Ba2Pd5Pt5 (Cmmm), (001) biaxial strain, ε∥ = -2.25%, ε⊥ = 0 by PBEsol -> mean density of states in a window of roughly ±0.4 eV centred on EF 0.696 states/eV per atom, elastic strain energy 22.99 meV per atom, mean in-plane stress σ∥ (positive = tensile) -8.716 GPa
BN2Sb (P-62m) by LDA -> mean density of states in a window of roughly ±0.4 eV centred on EF 0.369 states/eV per atom